Calculated properties

SrFe$_{2}$Sb$_{2}$ (No. 164), on the lattice of SrMn2Sb2; HSE12s (remark: doubtful: it relaxed to a cell whose proportions differ from the given one's by over 8%); computed electronic band gap 0.00 eV
MgTl2SiTe4 (I-42m), +3% uniaxial strain along [100], other dimensions held; HSE06; computed electronic band gap 1.20 eV
Ni$_{2}$Ga$_{2}$Al (No. 164); LDA; computed electronic band gap 0.00 eV
CsAlSe$_{3}$ (No. 9), +1.6% biaxial strain in the (001) plane; LAK; computed electronic band gap 2.37 eV